Simulation summary

EV93 run on tetragonal C₂HgN₂ (I-42d, tetragonal), [110]–[001] shear strain: +3% finished: conduction-band effective mass = 1.53 m_e
GGA-PBEsol run on Cs₂NaScCl₆ double perovskite, keeping the Cs₂NaTbCl₆ lattice (remark: doubtful) finished: conduction-band effective mass = 3.15 m_e
HSE run on monoclinic Sr₂SnS₃ (C2/c, monoclinic) finished: conduction-band effective mass = 0.38 m_e
DFT-LDA run on orthorhombic CaZrSe₃ (Pnma, orthorhombic), keeping the SrZrSe₃ lattice finished: conduction-band effective mass = 0.62 m_e
DFT-LDA run on orthorhombic Sn₂CdO₃ (Pmn2₁, orthorhombic) finished: conduction-band effective mass = 0.33 m_e
r²SCAN run on monoclinic LiBi₄Nb₃O₁₄ (C2/c, monoclinic), [001]–[010] shear strain: +4.5% finished: conduction-band effective mass = 1.42 m_e
r²SCAN run on monoclinic KAuCdS₂ (P2/c, monoclinic), +1% [100] uniaxial strain, lateral dimensions fixed finished: conduction-band effective mass = 0.43 m_e
GGA-PBEsol run on monoclinic Pb₂HgS₂Cl₂ (C2/m, monoclinic), (001)-plane biaxial strain: +3% (remark: doubtful: it relaxed to a cell whose proportions differ from the given one's by over 8%) finished: conduction-band effective mass = 0.47 m_e
GGA-PBEsol run on monoclinic LaY₂Sc₃O₉ (Cm, monoclinic) finished: conduction-band effective mass = 1.05 m_e
HSE run on rhombohedral Ir₄P₄Se₃S (R3, rhombohedral) finished: conduction-band effective mass = 0.60 m_e
r²SCAN run on InSe, ultrathin sheet, uniaxial strain of -0.8% parallel to the shortest primitive vector finished: conduction-band effective mass = 0.20 m_e
SCAN run on cubic CsPbCl3 (Pm-3m), -3% biaxial strain in the (001) plane, other dimensions held finished: conduction-band effective mass = 0.25 m_e